We ran PBEsol on HSE06 geometries on Os_{Si} in α-quartz SiO₂ (charge +1, spin 1/2, about C2 symmetry, nucleus: O with 1 Si at 1.67 Å and 1 Os at 1.80 Å, 1.8 Å from the atom with the most spin, mean of 2 alike) and found that its isotropic hyperfine interaction with the oxygen-17 nucleus is -0.43 MHz, its anisotropic part b of the ¹⁷O hyperfine interaction (A∥ = a_iso + 2b) is -14.0 MHz, its ¹⁷O quadrupole coupling constant is -4.83 MHz and its atomic spin population (Voronoi partitioning) is 0.084 electrons.
When a single Ni adatom on two layers of pseudomorphic Ni on Cu(100) is calculated with PBEsol (remark: not checked against measurements; the added element's arrangement is assumed), the Ea for hopping along the fast-diffusion direction is 0.819 eV and the exchange diffusion barrier with a surface atom is 0.752 eV.
We ran rev-vdW-DF2 on an ordered monolayer of the thiol C12H26S (R-SH → RS* + H*, R = dodecyl, H* on a surface anion) on clean (0001) facet of α-phase Al₂O₃ (3.41 molecules per nm², 2 per cell) (remark: not checked against measurements) and found that its ΔE_rxn per molecule (vs uncoated surface + gas, negative if favourable) is -2.34 eV and its SAM formation energy per area vs the unfunctionalized surface and gas-phase precursor (favorable when negative) is -8.0 eV/nm².
When an antiparallel-stacked HfS₂ bilayer in the AbC AcB configuration (under a vertical pressure of 2 GPa, sites lettered from the bottom, anions in capitals) is calculated with rev-vdW-DF2 with spin-orbit coupling (remark: not checked against measurements), the VBM at Γ relative to the vacuum level above is -6.382 eV, the projected weight of the highest-energy valence band state on layer 1 from the bottom is 65 %, the projected weight of the highest-energy valence band state on layer 2 from the bottom is 35 %, the CBM energy at the M point referenced to the top-surface vacuum level is -5.345 eV, the layer-projected weight of the conduction band minimum (CBM) on layer 1 from the bottom is 28 % and the layer-projected weight of the conduction band minimum (CBM) on layer 2 from the bottom is 72 %.
When gaseous Ti(SiMe3)(NMe2)3 is calculated with PBE0-D3(BJ), the central-atom-to-ligand Ti-Si distance is 2.604 Å, the central-atom-to-ligand Ti-N distance is 1.885 Å, the intrinsic atomic orbital partial charge on the central titanium is 1.14 e and the Bader partial charge on the Ti centre is 1.89 e.
We ran RPBE//rev-vdW-DF2 on the transfer of one oxygen atom from adsorbed RuO(acac) to the Ru(101̄1) surface to leave adsorbed Ru(acac) (acac: acetylacetonate) (remark: this method puts whole depositions too far uphill; close to its periodic image, so may depend on the cell's size) and found that its ΔrE for separately adsorbed species is -0.36 eV.
We ran r2SCAN on polar orthorhombic (Pca21) Hf₀.₅Zr₀.₅O₂ with Ni on 9.38% of the cation sites and compensating vacancies on 4.69% of the O sites (stress-free, one quasi-random Zr15Hf14Ni3O61 cell) and found that its mean static dielectric constant at fixed strain is 23.4, its static dielectric constant along the long a axis at fixed strain is 19.8, its b-axis static k value at fixed strain is 24.3 and its static relative permittivity εr along the polar c-axis at constant strain is 26.2.
We ran ωB97M-V//ωB97X-D3(BJ) on the Ta(OH)₃ + O⁺ dissociation channel of isolated TaO(OH)₃⁺ (remark: not checked against measurements) and found that its energy of dissociation at 0 K is 11.65 eV.
When one Ni atom on a free-standing 1H-MoSe₂ sheet with an O impurity on one Se site of the upper surface is calculated with RPBE on r2SCAN+rVV10 geometries (remark: the same calculation in r2SCAN+rVV10 missed its lab check; the path crosses beside the opening), the ΔETS for atom permeation, referenced to the gas-phase atom is -0.96 eV and the energy difference between the penetration transition state and an adatom on the pristine sheet, positive if the transition state is higher is 1.30 eV.
When the reaction Si(CH3)2* → SiCH3* + CH3* on Ir(111) is calculated with rev-vdW-DF2 (remark: not checked against measurements), the ΔrE for separately adsorbed species is -0.41 eV.
When SiH₂Cl* dissociation to SiH₂* and Cl* on Mo/Si-terminated t-MoSi₂(110) is calculated with harmonic transition-state theory on rev-vdW-DF2 (remark: this method missed its lab check on barriers), the base-10 logarithm of the forward reaction rate constant in s⁻¹ at 200 °C is 11.7, the base-10 logarithm of the forward reaction rate constant in s⁻¹ at 300 °C is 11.8, the base-10 logarithm of the forward reaction rate constant in s⁻¹ at 400 °C is 11.9 and the log10 of the reverse reaction rate per site in s⁻¹ at unit coverages and 300 °C is 7.1.
When N on O's site in a stack of amorphous SiO2 between Mo(110) electrodes with 1.8 more O per nm² (8.9 Å from the electrode's outer plane at interface 1, in the amorphous SiO2, at a site bonded to 2 Si, 8.9×10¹³ per cm²) is calculated with LAK (remark: one site in one model; includes a wider rearrangement of the stack; a lone defect's would differ; not checked against measurements), the defect formation energy for electrons exchanged with the electrode Fermi level, with respect to N₂ and O₂ molecules is 4.38 eV.
When the Hᵢ-Mg_{Hf} complex in monoclinic HfO₂ (No. 14) (charge 0, spin 1/2, about C1 symmetry, nucleus: O with 2 Hf at 2.06 to 2.10 Å and 1 O at 2.34 Å, with the most spin) is calculated with r2SCAN on HSE06 geometries (remark: this charge is never the stable one), the ¹⁷O quadrupole coupling constant is -11.0 MHz and the atomic spin population (Voronoi partitioning) is 0.636 electrons.
When a Ga atom (bonded to 4 O; 3.56 Å from the defect) at an O vacancy (charge +2; the missing O was bonded to 1 In and 3 Zn; nearest metals In at 2.2 Å, Zn at 2.3 Å, Zn at 2.4 Å, Zn at 2.5 Å and Ga at 3.6 Å) in amorphous InGaZnO4 of low density (5.24 g/cm³) is calculated with r2SCAN (remark: not checked against measurements; a learned potential made the glass; includes a lasting rearrangement of the glass; without the cell's charged background, about 0.2 eV higher per unit of positive charge; with the core hole its sign may differ), the initial-state gallium 1s core-electron binding energy minus its mean value in the film without defects is 0.22 eV and the Ga 1s binding energy shift in the initial-state approximation, relative to the same atom without the defect is 0.21 eV.
When the open step along [11-2] on the (111) surface of Rh (Fm-3m) (unreconstructed, one layer high, from the vicinal (132) surface with terraces 5.3 Å wide, for the Rh atom with 8 neighbours within 3.20 Å) is calculated with PBEsol, the z − z_bulk (z along the outward normal of the vicinal surface) is -0.10 Å, the average change from bulk in the lengths of bonds to neighboring atoms is -1.4 % and the centre of the occupied d band (εd − EF) is -2.51 eV.
We ran rev-vdW-DF2 on the dissociation step *CHNH₂ → *NH₂ + *CH on the (110) facet of W (remark: this method missed its lab check) and found that its reaction barrier measured from the adsorbed reactant is 0.48 eV.
When gaseous InCl3(NCMe) (name: (acetonitrile)trichloroindium) is calculated with ωB97M-V//ωB97X-D3(BJ), the Cl 3p AO contribution to the ionized MO (vertical ionization) is 99 % and the rms radius of the hole orbital for vertical ionization is 2.2 Å.
We ran r2SCAN+rVV10 on the etch step F2(g) → F (on a further Si and a further Si) + F (on the site's neighbour Si), with the surface's Si-Si parted (the first reaction of F2 near the Si-Si back bond of (*Si)2(*SiF)SiF; biaxially strained by +2%) on fluorine-passivated Si(100)-2×1 surface with one fluorine atom on each dimer atom (1.23 nm² cell) and found that its Δμ⊥ per cell (initial surface → adsorbed products, outward positive) is -0.02 e Å.
When the reaction Zr-O + HCl → Zr-Cl + H-O of one molecule with one Zr-O bond in amorphous ZrO2 (at one 2.02 Å bond picked as typical, with the attacked Zr bonded to 7 O, and the leaving O to 3 Zr at angles of 107° and 145° to the bond) is calculated with PBE0-D3(BJ) on r2SCAN+rVV10 geometries (remark: the same calculation in r2SCAN+rVV10 missed its lab check on reaction energies; a learned potential made the glass; other bonds change too; the search is unsure in glasses with a metal; the molecule falls apart with no barrier; the attacked bond doesn't fully break), the reaction energy relative to the gas-phase molecule and the pristine glass (negative = exothermic) is 0.66 eV.
We ran HISS on O vacancy near the amorphous Al₂O₃/amorphous In₃GaZn₂O₈ interface (5.2 Å into the amorphous Al2O3 from interface 2, at a site bonded to 3 Al, Fermi level at the VBM of amorphous In3GaZn2O8, against O2 molecules) (remark: one site in one model; not checked against measurements) and found that its formation energy for a defect charge of +1 is 3.68 eV and its formation energy for a defect charge of 0 is 7.07 eV.
We ran r2SCAN with semicore states on an O atom (bonded to 3 Zn at 1.90 to 1.98 Å) in amorphous indium gallium zinc oxide with an atomic ratio of In:Ga:Zn = 5:1:6 (defect-free, quenched sample 3) (remark: such values missed their lab check; a learned potential made the glass) and found that its ¹⁷O QCC (C_Q) is 2.54 MHz.
We ran rev-vdW-DF2//r2SCAN+rVV10 on the etch step *MoOF + *F → MoOF2(g) (the Mo is an adatom, and takes F from the terrace) on Mo(110) with 8.0 F per nm² on its terrace (1.12 nm² cell) (remark: not checked against measurements; a lower path may exist; other bonds change too; the open-shell product is less sure) and found that its overall barrier height with desorption, max(Ej − Ei) for state j after state i is 4.16 eV.
We ran PBEsol on r2SCAN+rVV10 geometries on an orthorhombic (Pca2_1) Hf₀.₅Zr₀.₅O₂(001) ferroelectric capacitor with W(110) electrodes at zero bias (8 cation planes thick, ordered alloy, bcc W strained to fit the film, single domain, polarization counted from cubic fluorite, with Si in place of all the outermost cations at its top interface, at the bottom electrode) (remark: the same calculation in r2SCAN+rVV10 missed its lab check; an interface reacted; includes any change in the interface's bonding) and found that its Φn(P away from electrode) − Φn(P toward electrode) is -0.45 eV.
When lutetium antisite on the aluminum site paired with aluminum interstitial in Al₃Lu (No. 221) (lowest such form found) is calculated with RPBE + dilute-defect thermodynamics (remark: not checked against measurements), the Arrhenius formation energy at 300 °C at exact stoichiometry is 3.05 eV, the Arrhenius formation energy at 300 °C in Al-rich material (0.2 at.% excess Al) is 4.08 eV and the Arrhenius formation energy at 300 °C in Lu-rich material (0.2 at.% excess Lu) is 1.61 eV.